Computed values

the gas-phase dissociation SnH3Ph → SnH2Ph + H by CCSD(T)//ωB97X-D3(BJ) (remark: not checked against measurements) -> bond dissociation energy at 0 K 3.19 eV
gas-phase dissociation SnMe2Br → SnMeBr + CH3 by ωB97M-V//ωB97X-D3(BJ) (remark: not checked against measurements) -> bond dissociation energy at 0 K 1.39 eV
gas-phase dissociation Co(C2Me2)(CO)(NO) → Co(C2Me2)(CO) + NO, C2Me2: 2-butyne by r2SCAN-D4//ωB97X-D3(BJ) (remark: not checked against measurements) -> bond dissociation energy at 0 K 2.70 eV
cleavage of the PdCl–O bond in gas-phase PdOCl by ωB97M-V//ωB97X-D3(BJ) (remark: not checked against measurements; unsure, as CCSD(T) disagrees) -> bond dissociation energy at 0 K 2.20 eV
gas-phase dissociation MoCl4(OiPr) → MoCl3(OiPr) + Cl by PBE0-D3(BJ)//ωB97X-D3(BJ) (remark: not checked against measurements) -> bond dissociation energy at 0 K 2.41 eV
cleavage of the TiCl$_{3}$(CO)–Cl bond in gas-phase TiCl$_{4}$(CO) by ωB97M-V//ωB97X-D3(BJ) (remark: not checked against measurements) -> bond dissociation energy at 0 K 3.13 eV
Nb(OH)$_{2}$(g) dissociating to Nb(OH)(g) and OH(g) by ωB97M-V//ωB97X-D3(BJ) (remark: not checked against measurements) -> bond dissociation energy at 0 K 5.51 eV
the gas-phase dissociation PdO2 → PdO + O by PBE0-D3(BJ)//ωB97X-D3(BJ) (remark: not checked against measurements; a ground state's spin is unsure) -> bond dissociation energy at 0 K 2.62 eV